DFT results

| Formula | Symmetry | Case | Method | Electronic DOS in a window of about ±0.4 eV centered on the Fermi energy [states/eV per atom] |
|---|---|---|---|---|
| platinum indium phosphide (Pt8In2P) | Cmmm | In-site Pb, substitution level 1/6 | DFT (PBEsol) | 0.418 |
| zirconium silicide (Zr2Si) | I4/mcm | Si-site Ti, substitution level 1/8 | DFT (r2SCAN) | 0.709 |